Task: estimate the SevenNet-l3i5 (machine-learned potential) result for vanadium on the Ta site (site 3 of 3) in Al2C4Ta5Zr (P-3m1, no. 164) (1/20 substitution).
Answer: ΔE_sub 0.63 eV

Task: estimate the SOGGA result for Sr_La in Ga5LaPd (P4/mmm, no. 123) (1/4 substitution) (remark: doubtful: it includes the strain energy of another functional's geometry).
Answer: ΔE_sub 1.15 eV

Task: estimate the DFT-r2SCAN result for La_Ba in BaCrS2 (P4/nmm, no. 129) (1/8 substitution).
Answer: ΔE_sub 0.29 eV

Task: estimate the DFT-HSE06 result for Mn substituting for Al (next to 1 C and 3 N) in Al8C3N4 (R-3m) (1 in 24) (remark: doubtful: it includes the strain energy of another functional's geometry).
Answer: ΔE_sub 2.49 eV

Task: estimate the DFT-HSE06 result for Ti_Nb (site 1 of 5) in Nb14PtV (P4/mmm, no. 123) (1/28 substitution).
Answer: ΔE_sub 0.12 eV

Q: What does SG4 give for Hf_Zr in Ni2Si2Zr (I4/mmm, no. 139) (1/5 substitution)?
A: The ΔE_sub is 0.32 eV.

Q: What does MS-B86bl give for Ti_Mo in CoMoNi2Si5 (I-4m2, no. 119) (1/5 substitution) (remark: doubtful: it includes the strain energy of another functional's geometry)?
A: The ΔE_sub is -1.73 eV.

Q: What does DFT-PBEsol give for N_O in HfOZr3 (R-3m, no. 166) (1/7 substitution)?
A: The ΔE_sub is 1.74 eV.

Task: estimate the DFT (LDA) result for W substituting for Mo in Nb2Mo2O11 (R-3m) (1 in 4) (remark: doubtful: it includes the strain energy of another functional's geometry).
Answer: ΔE_sub -0.14 eV

Task: estimate the BEEF-vdW result for Zn_Bi (next to 3 S) in sulphotsumoite (Bi3STe2) (1/18 substitution) (remark: doubtful).
Answer: ΔE_sub -0.01 eV

Task: estimate the SevenNet-0 (machine-learned potential) result for Ba substituting for Cs in CsCaHF2 (P4/mmm) (1 in 8).
Answer: ΔE_sub -1.04 eV

Task: estimate the DFT-r2SCAN result for Se_O (site 2 of 3) in BaO3PtSr (C2/m, no. 12) (1/18 substitution).
Answer: ΔE_sub 2.65 eV

Q: What does PET-OMat-S (machine-learned potential) give for Zn substituting for B (site 2 of 2) in SrB4O7 (Pmn21) (1 in 16)?
A: The ΔE_sub is 4.43 eV.

Q: What does DFT-r2SCAN give for Sb_P in ordered ScP0.5As0.5 (R-3m, no. 166) (1/13 substitution)?
A: The ΔE_sub is 1.59 eV.

Q: What does PET-OMat-S (machine-learned potential) give for P substituting for Se in Ba4SbSe2Br (I4/mmm) (1 in 8)?
A: The ΔE_sub is 2.47 eV.

Task: estimate the vdW-DF3-opt1 result for Hf_In in BiIn (P4/nmm, no. 129) (1/16 substitution) (remark: doubtful: it includes the strain energy of another functional's geometry).
Answer: ΔE_sub 0.69 eV

Q: What does MACE-MPA-0 (machine-learned potential) give for Co substituting for Ni in TiNiP (Pnma) (1 in 8)?
A: The ΔE_sub is -0.28 eV.

Task: estimate the PET-OMat-S (machine-learned potential) result for Ni_Fe in AsCoFe (P-62m, no. 189) (1/9 substitution).
Answer: ΔE_sub -0.22 eV

Task: estimate the optPBE-vdW result for P_C (site 2 of 4) in ordered Si1.5Sn0.5C (P3m1, no. 156) (1/12 substitution) (remark: doubtful: it includes the strain energy of another functional's geometry).
Answer: ΔE_sub -1.33 eV

Q: What does DFT-r2SCAN give for Rh_Ge (site 2 of 2) in alpha-Ge3N4 (1/12 substitution)?
A: The ΔE_sub is 4.31 eV.

Q: What does DFT-PBEsol give for Pb_Sn in O4SnSr2 (P4_2/ncm, no. 138) (1/4 substitution)?
A: The ΔE_sub is 2.88 eV.

Q: What does PET-OMat-S (machine-learned potential) give for Pt_Ge (site 2 of 2) in GeS2 (Fdd2, no. 43) (1/12 substitution)?
A: The ΔE_sub is 1.97 eV.

Task: estimate the DFT (LDA) result for I_Te in C2TeY4 (P2_1/m, no. 11) (1/4 substitution) (remark: doubtful: it includes the strain energy of another functional's geometry).
Answer: ΔE_sub 0.69 eV

Q: What does DFT-PBEsol give for Re_In in delafossite AgInO2 (R-3m, no. 166) (1/7 substitution)?
A: The ΔE_sub is 1.95 eV.